First-principles data

crystal; space group; system; theory; remark; result
Pb2ZrTiO6; R3m; substitutional bismuth impurity at the titanium site (BiTi), best-case growth conditions for incorporation, μ_Bi = -1.58 eV and μ_Ti = -8.05 eV with the elemental standard states as zero; r2SCAN with HSE06 band edges; not checked against measurements; "ΔEf(q = -1) with the Fermi energy at the VBM 3.14 eV; formation energy (EF = Eg/2) 1.20 eV"
Ru(0001) covered by a quarter monolayer of hcp-hollow O in a (2×2) structure; -; "band of the bend of CH bonded to two C and Pt (the 7th highest in wavenumber of 7 such; 2 modes per cell) at the reacting site after the step Pt(MeCp)Me3 → Pt(MeCp)Me2* + Me*, in-plane cell area of 1.0 nm²"; rev-vdW-DF2; "not checked against measurements; the product may have lower forms"; absolute IR intensity A per cell (E-field perpendicular to the surface) 7.9 km/mol
Ta–O bond cleavage in TaO(OH)2-OTaO(OH)2 (a cluster model of Ta2O5) by HF2⁻ in aqueous solution; -; 2 additional explicit waters, etchant concentration 1 mol L⁻¹, via initial coordination of the entering ligand to the metal, not the lowest route located; PBE0-D3(BJ)/SMD//B3LYP-D4; "this method missed its lab check; the vibrations don't confirm a saddle; the metal has fewer neighbors than in many solids, so may react far more easily than its film; the metal may hold too few waters; ωB97M-V's barriers on metals are below measured ones; forms with a further bridge, which can be much lower, were left out"; maximum Gibbs energy rise from the reactants or any minimum to a later transition state at 25 °C 65.7 kJ/mol
ferroelectric orthorhombic HfO2; -; substitutional titanium impurity at the hafnium site (TiHf), charge +1, spin 1/2, about C1 symmetry, nucleus: Ti with 7 O at 1.89 to 2.26 Å, part of the defect, 2.14 Å from the atom with the most spin; HSE06; "transition-metal guests' couplings missed their lab check; a lower, rearranged state exists; much of the isotropic part may be the PAW potential's error; the electron may be partly the host's own; the orbital term is left out, and may be large"; ⁴⁷Ti Fermi contact term a_iso 3.49 MHz